When the (001) surface of Co2PtNi8 (space group C2/m) (10.7 Å film) is calculated with HSE06 (remark: doubtful: the cells may be in different spin or electronic states, so their differences needn't come from the stated change), the total magnetic moment per atom is 1.04 Bohr magnetons per atom.

We ran vdW-DF-cx on the FeCa3N3 (110) surface (space group Cmcm) (film 12.8 angstroms in thickness) and found that its total magnetic moment per atom is 0.40 Bohr magnetons per atom.

When the (100) surface of Co3Ni (space group I4/mmm) (7.0 Å film) is calculated with BLYP, the total magnetic moment per atom is 1.47 Bohr magnetons per atom.

When the GaFeGe (010) surface (space group Fddd) (film 8.5 angstroms in thickness) is calculated with PBEsol, the total magnetic moment per atom is 0.44 Bohr magnetons per atom.

We ran r2SCAN on the (10-10) surface of Fe7GaAl4 (space group P-3m1) (7.0 Å film) (remark: doubtful: the cells may differ in a second way, such as a distortion that only some of them made, so their differences needn't come from the stated change) and found that its total magnetic moment per atom is 1.39 Bohr magnetons per atom.

When the Ga3Co4Hf2 (110) surface (space group C2/m) (film 11.1 angstroms in thickness) is calculated with PBEsol, the total magnetic moment per atom is 0.01 Bohr magnetons per atom.

When the CoRuCaAs2 (100) surface (space group I-4m2) (film 4.0 angstroms in thickness) is calculated with HSE06, the total magnetic moment per atom is 0.20 Bohr magnetons per atom.

We ran LDA on Mn2TiS6 (space group C2/m) and found that its total magnetic moment per atom is 0.62 Bohr magnetons per atom.

When the tetragonal MoO2 (101) surface (film 7.8 angstroms in thickness) is calculated with r2SCAN (remark: doubtful), the total magnetic moment per atom is 0.20 Bohr magnetons per atom.

When the inverse Heusler CoFe2Ge (110) surface (film 4.0 angstroms in thickness) is calculated with LDA, the total magnetic moment per atom is 1.53 Bohr magnetons per atom.

We ran HSE06 on the Ni3PdCo (010) surface (space group Cm) (film 3.8 angstroms in thickness) (remark: doubtful: the cells may be in different spin or electronic states, so their differences needn't come from the stated change) and found that its total magnetic moment per atom is 0.98 Bohr magnetons per atom.

We ran HSE12s on the Co8Mo (001) surface (space group I4/mmm) (film 3.5 angstroms in thickness) and found that its total magnetic moment per atom is 2.22 Bohr magnetons per atom.

We ran HSE06 on the gamma-MnO2 (001) surface (space group C2/m) (film 6.0 angstroms in thickness) (remark: not the ground state) and found that its total magnetic moment per atom is 1.00 Bohr magnetons per atom.

When the rock-salt TmAs (110) surface (film 6.1 angstroms in thickness) is calculated with PBEsol+SOC, the total magnetic moment per atom is 0.68 Bohr magnetons per atom.

We ran AM05 on the (11-20) surface of Ru2CoAg (space group P3m1) (8.1 Å film) and found that its total magnetic moment per atom is 0.40 Bohr magnetons per atom.

We ran PBEsol on the Co4Mn (110) surface (space group I4/m) (film 7.7 angstroms in thickness) and found that its total magnetic moment per atom is 1.78 Bohr magnetons per atom.

When CaFe3O5 (space group Cmcm) is calculated with PBEsol, the total magnetic moment per atom is 1.11 Bohr magnetons per atom.

We ran HSEsol on the SnVS4 (110) surface (space group Imma) (film 9.8 angstroms in thickness) (remark: doubtful) and found that its total magnetic moment per atom is 0.12 Bohr magnetons per atom.

We ran r2SCAN on GaMn2Mo (space group P4/mmm) (remark: doubtful) and found that its total magnetic moment per atom is 1.39 Bohr magnetons per atom.

We ran PBEsol on VH4O2Cl2 (space group C2/m) (remark: not the ground state) and found that its total magnetic moment per atom is 0.33 Bohr magnetons per atom.

When a (0001) slab of Co (≈10-Å-thick layer) is calculated with HISS, the total magnetic moment per atom is 1.84 Bohr magnetons per atom.

When the (101) surface of BaFe2Si2 (space group I4/mmm) (11.4 Å film) is calculated with PBEsol, the total magnetic moment per atom is 0.32 Bohr magnetons per atom.

When Mn2Rh3Si (space group Cmmm) is calculated with PBEsol, the total magnetic moment per atom is 1.50 Bohr magnetons per atom.

We ran PBEsol on the CuNi4Pt5 (110) surface (space group P4/mmm) (film 5.7 angstroms in thickness) and found that its total magnetic moment per atom is 0.44 Bohr magnetons per atom.

We ran r²SCAN+rVV10 on the NiAs-type CoSb (11-20) surface (space group P63/mmc) (film 3.8 angstroms in thickness) and found that its total magnetic moment per atom is 0.38 Bohr magnetons per atom.

When the FeF2 (110) surface (space group C2/m) (film 3.7 angstroms in thickness) is calculated with r2SCAN (remark: not the ground state), the total magnetic moment per atom is 1.33 Bohr magnetons per atom.

We ran LDA+SOC on the Ni2PtCo3 (001) surface (space group I41/amd) (film 5.3 angstroms in thickness) (remark: doubtful) and found that its total magnetic moment per atom is 1.19 Bohr magnetons per atom.

We ran r2SCAN on the (10-10) surface of Sc2TiZn6 (space group P6/mmm) (19.2 Å film) and found that its total magnetic moment per atom is 0.19 Bohr magnetons per atom.

When the Al5PdCo4 (101) surface (space group P4/mmm) (film 5.5 angstroms in thickness) is calculated with r2SCAN, the total magnetic moment per atom is 0.43 Bohr magnetons per atom.

When the (010) surface of Fe3CoNi6 (space group P21/m) (8.0 Å film) is calculated with r2SCAN, the total magnetic moment per atom is 1.52 Bohr magnetons per atom.

We ran r2SCAN on Co6TiSi6 (space group P6/mmm) and found that its total magnetic moment per atom is 0.08 Bohr magnetons per atom.

When Fe3Ge2 (space group R-3m) is calculated with vdW-DF-cx, the total magnetic moment per atom is 0.97 Bohr magnetons per atom. Measurements on Fe1.5Ge (alloy, Ni2In type, P63/mmc) find a saturation moment per atom of 0.84 μB.